1. LiF(100), ligand transfer F* + HCOOH → HCOO* + HF, which hands HCOO to a top Li atom (originally bonded to 5 F), 1.18 nm² surface cell: r²SCAN+rVV10 (remark: the ligand ends on another atom) oxygen-lithium distance in the product between the atoms that were meant to bond 3.87 Å